[r2SCAN+U] sodium ferrite (NaFeO2) (Pmc21, no. 26): density = 3.42 g/cm³, energy above competing phases = 28 meV/atom [experimental value: NaFeO2 (phase not stated): density 4.05 g/cm³]
[r²SCAN] UNpMoB6 (Pbam): density = 10.78 g/cm³, energy above competing phases = 3 meV/atom, cohesive energy = 6.43 eV/atom, states at Fermi level = 0.28 per eV per atom
[rev-vdW-DF2] HPO2F2 (Cmc21, no. 36): density = 1.59 g/cm³, energy above competing phases = 0 meV/atom
[r²SCAN] Ti5SiAs2 (Fmmm, no. 69): density = 5.57 g/cm³, energy above competing phases = 23 meV/atom, cohesive energy = 5.15 eV/atom, states at Fermi level = 0.62 per eV per atom